Lu₂PtZn (space group Fm3̄m); DFT (PBEsol); intrinsic (phonon-limited) resistivity along the easy transport direction at room temperature: 23.16 μΩ·cm; ratio of the resistivity along the least conductive direction to that along the most conductive: 1.00; Ziman resistivity ρe-ph at T = 77 K: 5.05 μΩ·cm; temperature coefficient of the phonon-limited resistivity at room temperature: 0.34 % per K; Drude relaxation time at room temperature: 10.6 fs; DFT-PBEsol intraband plasma frequency: 4.46 eV
CaRu2P2 (space group I4/mmm); DFT (PBEsol); intrinsic (phonon-limited) resistivity along the easy transport direction at room temperature: 12.44 μΩ·cm; ratio of the resistivity along the least conductive direction to that along the most conductive: 1.43; Ziman resistivity ρe-ph at T = 77 K: 1.85 μΩ·cm; temperature coefficient of the phonon-limited resistivity at room temperature: 0.39 % per K; Drude relaxation time at room temperature: 17.6 fs; DFT-PBEsol intraband plasma frequency: 4.22 eV
ThBiPo (space group P4/nmm); r2SCAN meta-GGA; intrinsic (phonon-limited) resistivity along the easy transport direction at room temperature: 18.21 μΩ·cm; ratio of the resistivity along the least conductive direction to that along the most conductive: 37.89; phonon-limited resistivity at 77 K from the Ziman formula (r2SCAN): 5.94 μΩ·cm; r2SCAN relative temperature coefficient of the electron-phonon resistivity, d(ln ρ)/dT, at room temperature: 0.34 % per K; Drude momentum relaxation time at room temperature calculated with r²SCAN: 11.1 fs; unscreened plasma frequency ωp from the r²SCAN functional: 4.04 eV
MgPtBi (space group F-43m); DFT (PBEsol); intrinsic (phonon-limited) resistivity along the easy transport direction at room temperature: 11.50 μΩ·cm; ratio of the resistivity along the least conductive direction to that along the most conductive: 1.00; resistivity of a square wire of width 8 nm at room temperature: 24.3 μΩ·cm
Cu₂LiSn (space group P6₃/mmc); r2SCAN meta-GGA; intrinsic (phonon-limited) resistivity along the easy transport direction at room temperature: 6.82 μΩ·cm; ratio of the resistivity along the least conductive direction to that along the most conductive: 1.13; phonon-limited resistivity at 77 K from the Ziman formula (r2SCAN): 1.26 μΩ·cm; r2SCAN relative temperature coefficient of the electron-phonon resistivity, d(ln ρ)/dT, at room temperature: 0.361 % per K; Drude momentum relaxation time at room temperature calculated with r²SCAN: 17.5 fs; unscreened plasma frequency ωp from the r²SCAN functional: 6.15 eV
211 MAX phase AlCTa₂; DFT (PBEsol); intrinsic (phonon-limited) resistivity along the easy transport direction at room temperature: 9.56 μΩ·cm; ratio of the resistivity along the least conductive direction to that along the most conductive: 5.08; Ziman resistivity ρe-ph at T = 77 K: 1.70 μΩ·cm; temperature coefficient of the phonon-limited resistivity at room temperature: 0.41 % per K; Drude relaxation time at room temperature: 15.3 fs; DFT-PBEsol intraband plasma frequency: 4.95 eV
YAlC (space group Cmcm); DFT (PBEsol); intrinsic (phonon-limited) resistivity along the easy transport direction at room temperature: 14.64 μΩ·cm; ratio of the resistivity along the least conductive direction to that along the most conductive: 1.89; Ziman resistivity ρe-ph at T = 77 K: 1.73 μΩ·cm; temperature coefficient of the phonon-limited resistivity at room temperature: 0.46 % per K; Drude relaxation time at room temperature: 29.6 fs; DFT-PBEsol intraband plasma frequency: 2.83 eV
Zr₂CS (zirconium carbosulfide) (space group R3̄m); DFT (PBEsol); intrinsic (phonon-limited) resistivity along the easy transport direction at room temperature: 21.58 μΩ·cm; ratio of the resistivity along the least conductive direction to that along the most conductive: 4.89; Ziman resistivity ρe-ph at T = 77 K: 3.02 μΩ·cm; temperature coefficient of the phonon-limited resistivity at room temperature: 0.41 % per K; Drude relaxation time at room temperature: 11.7 fs; DFT-PBEsol intraband plasma frequency: 3.78 eV
BiLaTe (space group P4/nmm); DFT (PBEsol); intrinsic (phonon-limited) resistivity along the easy transport direction at room temperature: 16.46 μΩ·cm; ratio of the resistivity along the least conductive direction to that along the most conductive: 5.08
Pt2BeZn (space group P4/mmm); DFT (PBEsol); intrinsic (phonon-limited) resistivity along the easy transport direction at room temperature: 3.17 μΩ·cm; ratio of the resistivity along the least conductive direction to that along the most conductive: 1.35; Ziman resistivity ρe-ph at T = 77 K: 0.64 μΩ·cm; temperature coefficient of the phonon-limited resistivity at room temperature: 0.38 % per K; Drude relaxation time at room temperature: 22.2 fs; DFT-PBEsol intraband plasma frequency: 7.58 eV
LaMg₂Si₂ (space group P4/mmm); DFT (PBEsol); intrinsic (phonon-limited) resistivity along the easy transport direction at room temperature: 15.51 μΩ·cm; ratio of the resistivity along the least conductive direction to that along the most conductive: 2.08; Ziman resistivity ρe-ph at T = 77 K: 2.44 μΩ·cm; temperature coefficient of the phonon-limited resistivity at room temperature: 0.38 % per K; Drude relaxation time at room temperature: 17.5 fs; DFT-PBEsol intraband plasma frequency: 3.86 eV
BeLiNiSi (space group F4̄3m); DFT (PBEsol); intrinsic (phonon-limited) resistivity along the easy transport direction at room temperature: 7.93 μΩ·cm; ratio of the resistivity along the least conductive direction to that along the most conductive: 1.00; Ziman resistivity ρe-ph at T = 77 K: 0.67 μΩ·cm; temperature coefficient of the phonon-limited resistivity at room temperature: 0.42 % per K; Drude relaxation time at room temperature: 12.3 fs; DFT-PBEsol intraband plasma frequency: 7.08 eV
MgOsSi (space group P4/nmm); DFT (PBEsol); intrinsic (phonon-limited) resistivity along the easy transport direction at room temperature: 16.37 μΩ·cm; ratio of the resistivity along the least conductive direction to that along the most conductive: 6.71; Ziman resistivity ρe-ph at T = 77 K: 3.61 μΩ·cm; temperature coefficient of the phonon-limited resistivity at room temperature: 0.37 % per K; Drude relaxation time at room temperature: 18.0 fs; DFT-PBEsol intraband plasma frequency: 3.45 eV
CuKP (space group P6̄m2); DFT (PBEsol); intrinsic (phonon-limited) resistivity along the easy transport direction at room temperature: 21.19 μΩ·cm; ratio of the resistivity along the least conductive direction to that along the most conductive: 43.91; Ziman resistivity ρe-ph at T = 77 K: 5.35 μΩ·cm; temperature coefficient of the phonon-limited resistivity at room temperature: 0.36 % per K; Drude relaxation time at room temperature: 7.4 fs; DFT-PBEsol intraband plasma frequency: 4.59 eV
CuGeSc (space group P4/nmm); DFT (PBEsol); intrinsic (phonon-limited) resistivity along the easy transport direction at room temperature: 15.95 μΩ·cm; ratio of the resistivity along the least conductive direction to that along the most conductive: 2.98; Ziman resistivity ρe-ph at T = 77 K: 2.72 μΩ·cm; temperature coefficient of the phonon-limited resistivity at room temperature: 0.37 % per K; Drude relaxation time at room temperature: 23.3 fs; DFT-PBEsol intraband plasma frequency: 3.20 eV
Ag₅CaP (space group P4/nmm); r2SCAN meta-GGA; intrinsic (phonon-limited) resistivity along the easy transport direction at room temperature: 6.66 μΩ·cm; ratio of the resistivity along the least conductive direction to that along the most conductive: 21.30; phonon-limited resistivity at 77 K from the Ziman formula (r2SCAN): 1.78 μΩ·cm; r2SCAN relative temperature coefficient of the electron-phonon resistivity, d(ln ρ)/dT, at room temperature: 0.353 % per K; Drude momentum relaxation time at room temperature calculated with r²SCAN: 33.1 fs; unscreened plasma frequency ωp from the r²SCAN functional: 3.89 eV
C₃Hf₄N (space group Pm3̄m); DFT (PBEsol); intrinsic (phonon-limited) resistivity along the easy transport direction at room temperature: 13.21 μΩ·cm; ratio of the resistivity along the least conductive direction to that along the most conductive: 1.00; resistivity of a square wire of width 8 nm at room temperature: 25.8 μΩ·cm
Y2BiPo (space group R-3m); DFT (PBEsol); intrinsic (phonon-limited) resistivity along the easy transport direction at room temperature: 28.68 μΩ·cm; ratio of the resistivity along the least conductive direction to that along the most conductive: 1.12; Ziman resistivity ρe-ph at T = 77 K: 6.04 μΩ·cm; temperature coefficient of the phonon-limited resistivity at room temperature: 0.35 % per K; Drude relaxation time at room temperature: 9.4 fs; DFT-PBEsol intraband plasma frequency: 4.19 eV
Be₂P₃Zn₂ (space group I4̄m2); DFT (PBEsol); intrinsic (phonon-limited) resistivity along the easy transport direction at room temperature: 39.75 μΩ·cm; ratio of the resistivity along the least conductive direction to that along the most conductive: 2.09; Ziman resistivity ρe-ph at T = 77 K: 9.23 μΩ·cm; temperature coefficient of the phonon-limited resistivity at room temperature: 0.37 % per K; Drude relaxation time at room temperature: 8.8 fs; DFT-PBEsol intraband plasma frequency: 3.40 eV
As₂Ru₃Sc₃Si (space group P6̄2m); DFT (PBEsol); intrinsic (phonon-limited) resistivity along the easy transport direction at room temperature: 7.55 μΩ·cm; ratio of the resistivity along the least conductive direction to that along the most conductive: 25.63; Ziman resistivity ρe-ph at T = 77 K: 3.48 μΩ·cm; temperature coefficient of the phonon-limited resistivity at room temperature: 0.364 % per K; Drude relaxation time at room temperature: 15.9 fs; DFT-PBEsol intraband plasma frequency: 3.83 eV
Ga₂La (space group P6/mmm); r2SCAN meta-GGA; intrinsic (phonon-limited) resistivity along the easy transport direction at room temperature: 44.20 μΩ·cm; ratio of the resistivity along the least conductive direction to that along the most conductive: 2.09; phonon-limited resistivity at 77 K from the Ziman formula (r2SCAN): 11.32 μΩ·cm; r2SCAN relative temperature coefficient of the electron-phonon resistivity, d(ln ρ)/dT, at room temperature: 0.34 % per K; Drude momentum relaxation time at room temperature calculated with r²SCAN: 6.2 fs; unscreened plasma frequency ωp from the r²SCAN functional: 3.84 eV
GePTh₂ (space group R3̄m); DFT (PBEsol); intrinsic (phonon-limited) resistivity along the easy transport direction at room temperature: 21.52 μΩ·cm; ratio of the resistivity along the least conductive direction to that along the most conductive: 1.09; Ziman resistivity ρe-ph at T = 77 K: 3.57 μΩ·cm; temperature coefficient of the phonon-limited resistivity at room temperature: 0.36 % per K; Drude relaxation time at room temperature: 14.5 fs; DFT-PBEsol intraband plasma frequency: 3.85 eV
S₄Sc₃Zr₂ (space group P3̄m1); DFT (PBEsol); intrinsic (phonon-limited) resistivity along the easy transport direction at room temperature: 41.01 μΩ·cm; ratio of the resistivity along the least conductive direction to that along the most conductive: 1.14; Ziman resistivity ρe-ph at T = 77 K: 6.40 μΩ·cm; temperature coefficient of the phonon-limited resistivity at room temperature: 0.37 % per K; Drude relaxation time at room temperature: 5.8 fs; DFT-PBEsol intraband plasma frequency: 4.33 eV
GaLi₂Rh (space group F4̄3m); DFT (PBEsol); intrinsic (phonon-limited) resistivity along the easy transport direction at room temperature: 7.90 μΩ·cm; ratio of the resistivity along the least conductive direction to that along the most conductive: 1.00; Ziman resistivity ρe-ph at T = 77 K: 1.24 μΩ·cm; temperature coefficient of the phonon-limited resistivity at room temperature: 0.38 % per K; Drude relaxation time at room temperature: 14.4 fs; DFT-PBEsol intraband plasma frequency: 6.56 eV